Computed values

| Compound | Method | Remark | Barrier height from the separately adsorbed reactants [eV] |
|---|---|---|---|
| the reaction CH* + O* → OH* + C* on Ru(0001) | optB88-vdW//rev-vdW-DF2 | the same calculation in rev-vdW-DF2 missed its lab check | 1.98 |